DFT (r2SCAN) predicts that La2Cu3Zn2 (C2/m) has a colour CIELAB (L*) of 82, a colour CIELAB (a*) of 0.00, a colour CIELAB (b*) of 5 and a colour CIELAB (C*) of 5.

DFT (r2SCAN) gives Hf3RuAl3Si2 (P-62m) a colour CIELAB (L*) of 77, a colour CIELAB (a*) of 5, a colour CIELAB (b*) of 0.00 and a colour CIELAB (C*) of 5.